Calculated properties

According to r2SCAN+rVV10 on rescaled r2SCAN geometries, an interstitial F atom (F_i) in titanium aluminum nitride (Ti2AlN) (No. 194) (F incorporated from HF with loss of H2, at its preferred site coordinated to 3 Al and 2 Ti) (remark: not checked against measurements) has an energy of solution ΔE_sol (ZPE not included) of 0.05 eV and an E_sol incl. r2SCAN ZPE of -0.01 eV.

According to r2SCAN meta-GGA, an interstitial Cr atom (Cr_i) in tantalum nitride (Ta4N5) (No. 87) (remark: not checked against measurements) has a solution energy of Cr relative to bulk Cr of 1.21 eV.

According to r2SCAN meta-GGA, an interstitial Sb atom (Sb_i) in molybdenum nitride (Mo2N) (No. 141) (remark: not checked against measurements; the host's order may not be its lowest; the perfect host can distort, which makes this less sure; the ideal crystal is unstable in this method) has a solution energy of Sb relative to bulk Sb of 7.39 eV.

According to RPBE on r2SCAN geometries, a Fe atom occupying a C lattice site (FeC) in molybdenum carbide (MoC) (No. 187) (element-rich limits at μ_i = μ_i(pure element) or where a vacancy formation energy reaches zero, other compounds neglected) (remark: not checked against measurements) has a dissolution energy of Fe from bulk Fe (Mo-rich) of 4.05 eV and a dissolution energy of Fe from bulk Fe (C-rich) of 4.42 eV.

According to optB86b-vdW on r2SCAN geometries, a Mo atom occupying a Si lattice site (MoSi) in zirconium silicide (ZrSi2) (No. 63) (lowest of the nonequivalent sites, elemental-reference or zero-vacancy-energy bounds for the rich limits, equilibrium with other compounds disregarded) (remark: not checked against measurements) has a dissolution energy of Mo from bulk Mo (Zr-rich) of 0.91 eV and a dissolution energy of Mo from bulk Mo (Si-rich) of 1.91 eV.

According to PBEsol on r2SCAN geometries, a Mo atom occupying an Ir lattice site (MoIr) in iridium oxide (IrO2) (No. 136) (remark: not checked against measurements) has a dissolution energy of Mo with elemental bulk Mo and Ir as reference states of -3.01 eV.

At the r2SCAN meta-GGA level, a Bi atom occupying a Nb lattice site (BiNb) in niobium silicide (NbSi2) (No. 180) (element-rich limits at μ_i = μ_i(pure element) or where a vacancy formation energy reaches zero, other compounds neglected) (remark: not checked against measurements) shows a dissolution energy of Bi from bulk Bi (Nb-rich) of 6.85 eV and a dissolution energy of Bi from bulk Bi (Si-rich) of 5.25 eV.

According to optB86b-vdW on r2SCAN geometries, an interstitial Cd atom (Cd_i) in hafnium carbide (HfC) (No. 225) (remark: not checked against measurements; it pushes an atom of C off its site) has a solution energy of Cd relative to bulk Cd of 9.14 eV.

At the PBEsol on r2SCAN geometries level, a Ti atom occupying a Si lattice site (TiSi) in rhodium silicide (RhSi) (No. 62) (remark: not checked against measurements) shows a dissolution energy of Ti with elemental bulk Ti and Si as reference states of 1.25 eV.

According to optB86b-vdW on r2SCAN geometries, a Zr atom occupying a Mo lattice site (ZrMo) in Mo-Al compound Mo3Al (No. 223) (element-rich limits at μ_i = μ_i(pure element) or where a vacancy formation energy reaches zero, other compounds neglected) (remark: not checked against measurements) has a dissolution energy of Zr from bulk Zr (Mo-rich) of 0.20 eV and a dissolution energy of Zr from bulk Zr (Al-rich) of -0.11 eV.

According to PBEsol on r2SCAN geometries, an interstitial Cr atom (Cr_i) in titanium aluminum nitride (TiAlN2) (No. 141) (alloy with ordered site occupancies) (remark: not checked against measurements) has a solution energy of Cr relative to bulk Cr of 8.16 eV.

At the RPBE on rescaled r2SCAN geometries level, the V_N–Br complex in tantalum nitride (TaN) (No. 187) (Br neighboring 6 Ta and 8 N, vacancy creation included, reference states: Br2(g) for added Br, elemental nitrogen for removed N) (remark: not checked against measurements) shows an energy of solution ΔE_sol (ZPE not included) of 7.94 eV and an E_sol incl. r2SCAN ZPE of 7.99 eV.

According to r2SCAN+rVV10 on r2SCAN geometries, an extra Mo atom in amorphous GeSe (charge +6, Fermi level at mid-gap, mean over cells' lowest sites) (remark: not checked against measurements; a learned potential made the glass; an electronic state is unsure) has a solution energy relative to bulk Mo of 3.60 eV and a solution energy with a gas-phase Mo atom as reference of -2.39 eV.

According to PBEsol on r2SCAN geometries, an Ag atom occupying a vanadium lattice site (Ag_V) in vanadium nitride (VN) (No. 187) (element-rich limits at μ_i = μ_i(pure element) or where a vacancy formation energy reaches zero, other compounds neglected) (remark: not checked against measurements) has a dissolution energy of Ag from bulk Ag (V-rich) of 6.82 eV and a dissolution energy of Ag from bulk Ag (N-rich) of 4.06 eV.

At the DD-PBE0 on r2SCAN geometries level, an interstitial La atom in densified a-SiO2 (charge state q = +1, electron chemical potential at midgap, average over the cells' most stable sites) (remark: not checked against measurements; the glass is a bond-switching model) shows a solution energy with a gas-phase La atom as reference of -5.91 eV.

At the r2SCAN meta-GGA level, one additional La atom in an amorphous borosilicate network with four B atoms per 15 Si atoms (charge state q = +2, electron chemical potential at midgap, average over the cells' most stable sites) (remark: not checked against measurements; the glass is a bond-switching model) shows a solution energy relative to bulk La of -0.34 eV and a solution energy with a gas-phase La atom as reference of -4.27 eV.